First-principles data

With OFR2, we obtain for BaPtZn (P6₃/mmc, no. 194) (-1% uniaxial strain parallel to [11-20]) a DOS near E_F (about ±0.2 eV) of 0.437 states/eV per atom.
Calculations on Nb₄Co₃Ir (I4/mmm, no. 139) (-1.5% uniaxial strain parallel to [110]) with hybrid DFT (HSE06) yield a DOS near E_F (about ±0.2 eV) of 0.759 states/eV per atom, a total energy per atom referenced to zero strain of 0.833 meV per atom and an axial stress under uniaxial loading (tensile positive) of -1.285 GPa.
With MS-PBEl, we obtain for Au₂In₃ (P-3m1, no. 164) a DOS near E_F (about ±0.2 eV) of 0.360 states/eV per atom.
With r2SCAN+SOC, we obtain for IrCu₂Al₄ (Cmmm, no. 65) a DOS near E_F (about ±0.2 eV) of 0.221 states/eV per atom.
Calculations on BaSrTa₂O₆ (P4/mmm, no. 123) (+2.4% shear, axes [001] and [110]) with r2SCAN+rVV10 yield a DOS near E_F (about ±0.2 eV) of 0.241 states/eV per atom, a total energy per atom referenced to zero strain of 1.529 meV per atom and a shear component of the stress tensor of 1.581 GPa.
Calculations on Bi₂AsS (R-3m, no. 166) with DFT-PBEsol yield a DOS near E_F (about ±0.2 eV) of 0.456 states/eV per atom, an average Fermi velocity of 8.961 10⁵ m/s, a stiffness matrix element C11 of 88.21 GPa, a stiffness matrix element C12 of 49.36 GPa, a stiffness matrix element C13 of 63.62 GPa and a stiffness matrix element C33 of 113.5 GPa.
Calculations on Ta₂P₃ (P-6m2, no. 187) (in the unit cell of Mo₂P₃) with DFT (LDA) yield a DOS near E_F (about ±0.2 eV) of 0.611 states/eV per atom.
With SG4, we obtain for Au₂HgSnSeTe₃ (Cm, no. 8) a DOS near E_F (about ±0.2 eV) of 0.117 states/eV per atom.
With HISS+SOC, we obtain for Pt₃B₂ (R-3c, no. 167) a DOS near E_F (about ±0.2 eV) of 0.108 states/eV per atom.
With DFT (r2SCAN), we obtain for PdNi₂Al (P4/mmm, no. 123) a DOS near E_F (about ±0.2 eV) of 0.607 states/eV per atom, an average Fermi velocity of 3.235 10⁵ m/s, a spin polarization near E_F of -65.18 % and a maximum local spin moment of 0.448 μ_B.
With LDA (VWN), we obtain for VMo (Cmmm, no. 65) a DOS near E_F (about ±0.2 eV) of 0.868 states/eV per atom, an average Fermi velocity of 5.227 10⁵ m/s, an unscreened plasma energy averaged over polarisation directions of 7.421 eV and a product of resistivity and electron mean free path, averaged over directions of 6.049 10⁻¹⁶ Ω m².
With r2SCAN+SOC, we obtain for V₂Pd (Fmmm, no. 69) a DOS near E_F (about ±0.2 eV) of 0.990 states/eV per atom and an average Fermi velocity of 3.297 10⁵ m/s.
Calculations on YPtGe (P6₃mc, no. 186) with DFT-PBEsol yield a DOS near E_F (about ±0.2 eV) of 0.515 states/eV per atom.
Calculations on Ti₂MoS₅Se (P3m1, no. 156) with rVV10 yield a DOS near E_F (about ±0.2 eV) of 0.324 states/eV per atom, a G_VRH of 29.96 GPa, a Young's modulus (Voigt–Reuss–Hill average) of 73.61 GPa, a stiffness matrix element C11 of 140.0 GPa, a stiffness matrix element C12 of 27.28 GPa and a stiffness matrix element C13 of 17.05 GPa.
With HSE12, we obtain for HfAuZn₂ (F-43m, no. 216) (in the unit cell of HfPdZn₂) a DOS near E_F (about ±0.2 eV) of 0.261 states/eV per atom and an average Fermi velocity of 8.869 10⁵ m/s.
Calculations on IrNiCu₂Al₄ (Pmmm, no. 47) with hybrid DFT (HSE06) yield a DOS near E_F (about ±0.2 eV) of 0.255 states/eV per atom.
Calculations on SrMg₄Ge₃ (P4/mmm, no. 123) with MS1 yield a DOS near E_F (about ±0.2 eV) of 0.128 states/eV per atom.
Calculations on Y₂ZnPt₃ (R-3m, no. 166) with DFT-PBEsol yield a DOS near E_F (about ±0.2 eV) of 0.472 states/eV per atom, a G_VRH of 64.91 GPa, a Young's modulus (Voigt–Reuss–Hill average) of 170.9 GPa, a stiffness matrix element C11 of 282.6 GPa, a stiffness matrix element C12 of 87.86 GPa and a stiffness matrix element C13 of 97.49 GPa.
Calculations on BaCdIn3 (I-4m2) with DFT (LDA) yield a DOS near E_F (about ±0.2 eV) of 0.330 states/eV per atom.
With DFT (LDA), we obtain for VIr₂Zn (P4/mmm, no. 123) (at p = 8 GPa) a DOS near E_F (about ±0.2 eV) of 0.712 states/eV per atom and an average Fermi velocity of 5.263 10⁵ m/s.
Calculations on Ni3Sn (I4/mmm) (-3% biaxial strain in the (110) plane) with WC yield a DOS near E_F (about ±0.2 eV) of 0.656 states/eV per atom, an average Fermi velocity of 4.076 10⁵ m/s, a total energy per atom referenced to zero strain of 17.28 meV per atom and a ⟨σ_∥⟩ (tension positive) of -7.103 GPa.
With r2SCAN+rVV10, we obtain for RuNiZn₂ (P4/mmm, no. 123) a DOS near E_F (about ±0.2 eV) of 0.927 states/eV per atom and an average Fermi velocity of 3.179 10⁵ m/s.
With GAM, we obtain for HfZr₂MoN₄ (Pmmm, no. 47) a DOS near E_F (about ±0.2 eV) of 0.378 states/eV per atom.
With vdW-DF-cx, we obtain for Cd₄Zn₂Al (I4/mmm, no. 139) (in the unit cell of Au₄Zn₂Al) (remark: doubtful: it relaxed to a cell whose proportions differ from the given one's by over 8%) a DOS near E_F (about ±0.2 eV) of 0.308 states/eV per atom.